crystal	symmetry	functional	volume [A^3/atom]
tetragonal Zn₂PdZr₃	P4/mmm	r²SCAN	18.4
CaCuMg14O16	P4/mmm	r²SCAN	9.6
tetragonal In₄Pd₁₇Se₄	I4/m	r²SCAN	16.8
Na3Sn4Cl12	Im-3	r2SCAN+rVV10	29.3
monoclinic V₂RbBr₆	C2/m	r2SCAN+U+rVV10	32.5
tetragonal AlBe₂LiTe₄	I-42m	r2SCAN+rVV10	25.6
Y2MgIrO6	R3	r²SCAN	11.9
triclinic C₁₆H₂₈Cu₄I₄N₄O₂S₂	P-1	r2SCAN+rVV10	11.9
monoclinic TiY₅P₆	C2/m	r²SCAN	21.5
rhombohedral Sc₄MgCaS₈	R3m	r²SCAN	22.9
Ho2CoGe2	C2/m	r²SCAN	19.3
monoclinic Y₄SbPSe₂	P2/m	r2SCAN+rVV10	24.9
monoclinic Pb₃Te₂At₂	C2/m	r2SCAN+rVV10	39.5
monoclinic Ga₄Fe₂Hf₃	C2/m	r²SCAN	16.4
tetragonal PdRuZr₂	P4/mmm	r²SCAN	17.9
rhombohedral Ta₃MnCa₄N₈	R-3m	r²SCAN	12.1